{"formula": "(100) tetragonal FePd3 surface", "sg": "I4/mmm, no. 139", "case": "film thickness 3.8 Å", "xc": "r2SCAN meta-GGA", "avg. NN distance r_NN [Å]": 2.560, "z_max − z_min of the slab's atomic positions [Å]": 2.455, "minimum interatomic distance [Å]": 2.531}
{"formula": "rhombohedral In5Ga2As7", "sg": "R3m, no. 160", "case": "neutral V_As defect (site 3 of 7), supercell size: 42 atoms", "xc": "r2SCAN meta-GGA", "remark": "doubtful: the moment doesn't fit the electron count, so bands are partly filled on this k-mesh", "total spin moment per cell [μ_B]": 0.556, "highest spin moment of any atom [μ_B]": 0.060}
{"formula": "(10-10) hexagonal Mg3RuRh2Sn3 surface", "sg": "P-62m, no. 189", "case": "film thickness 19.5 Å", "xc": "rMS-RPBEl", "electronic density of states near the Fermi level (within about 0.2 eV) [states/eV per atom]": 0.499}
{"formula": "PdCu6", "sg": "R-3m", "case": "Ag substituting for Cu (site 3 of 3), 1 in 24", "xc": "rMS-RPBEl", "remark": "doubtful: it includes the strain energy of another functional's geometry", "substitution energy [eV]": 0.24}
{"formula": "monoclinic Ba3SrSnS5", "sg": "Cm, no. 8", "xc": "DFT (PBEsol)", "remark": "doubtful: the cell and its end members may not have kept one structure", "energy of mixing ΔE_mix (reference states: Sr4SnS5 and Ba4SnS5, both in space group I4/m) [meV atom⁻¹]": 6.987}
{"formula": "orthorhombic Ag2ZnZrSe4", "sg": "Fmm2, no. 42", "xc": "SG4", "median energy of optical excitations [eV]": 3.716}
{"formula": "(110) cubic protactinium(IV) oxide surface", "sg": "Fm-3m, no. 225", "case": "film thickness 3.8 Å", "xc": "PET-OMat-S (machine-learned potential)", "specific surface energy [J/m^2]": 0.94}
{"formula": "(001) monoclinic SrGeSe3 surface", "sg": "C2/m, no. 12", "case": "film thickness 18.8 Å", "xc": "r2SCAN+D3(BJ)", "CBM depth below vacuum [eV]": 3.44}
{"formula": "(100) orthorhombic In2PAs surface", "sg": "Pca2_1, no. 29", "case": "film thickness 7.3 Å", "xc": "HSE06 hybrid DFT", "calculated E_gap [eV]": 1.93}
{"formula": "monoclinic MnCo4In3", "sg": "C2/m, no. 12", "xc": "PBEsol+DMFT", "largest long-lived d-shell local moment in the paramagnetic state [μ_B]": 3.674, "largest instantaneous d-shell magnetic moment [μ_B]": 3.808}
{"formula": "wurtzite magnesium telluride", "case": "Ir_Mg defect, 2.78% Ir doping", "xc": "r2SCAN meta-GGA", "total spin moment per cell [μ_B]": 3, "highest spin moment of any atom [μ_B]": 1.626}
{"formula": "Sc6RuSe2", "sg": "P-62m", "xc": "PET-OMAD-S (machine-learned potential)", "cell volume per atom [Å3/atom]": 19.3}
{"formula": "ceria (ceric oxide)", "case": "(110) face, film thickness 9.5 Å", "xc": "DFT (PBEsol)", "specific surface energy [J/m^2]": 1.17, "lab value": "CeO2 (Fm-3m): mean surface energy 0.86 J/m² (surface enthalpy, hydrated surface, averaged over facets, calorimetry on nanoparticles)"}
{"formula": "monoclinic Sr2Ru2As2N", "sg": "C2/m, no. 12", "case": "Ge_As defect, 1 out of 8", "xc": "r2SCAN+SOC", "remark": "doubtful: it includes the strain energy of another functional's geometry", "substitution energy [eV]": 0.56}
{"formula": "Co3Si7", "sg": "Im-3m", "xc": "MACE-MPA-0 (machine-learned potential)", "G_H [GPa]": 84.35, "Young's modulus (Voigt–Reuss–Hill average) [GPa]": 216.2, "second-order elastic constant C11 [GPa]": 288.9, "second-order elastic constant C12 [GPa]": 103.0, "second-order elastic constant C44 [GPa]": 79.05, "Poisson's ratio (Voigt–Reuss–Hill average)": 0.281}
{"formula": "trigonal Mg3HgZn2Te6", "sg": "P3m1, no. 156", "case": "Ag_Hg defect, 1 out of 4", "xc": "HSE06 hybrid DFT", "remark": "doubtful", "total spin moment per cell [μ_B]": 0.000, "highest spin moment of any atom [μ_B]": 0.000}